Simulation summary

Crystal & Case & Theory & Remark & Classical capture barrier from the configuration-coordinate curves (electron capture at charge -1) [eV] & Marcus capture barrier (electron capture at charge -1) [eV] \\
\hline
baddeleyite-type hafnium dioxide & Si–Si defect pair (Si$_{\mathrm{Hf}}$–Si$_{\mathrm{Hf}}$), total magnetization (μB): 1 for q = -1, 0 for q = -2 & r2SCAN & one charge is never the lowest (negative U); such barriers missed their lab check, and real ones can be far lower & 0.06 & 0.07 \\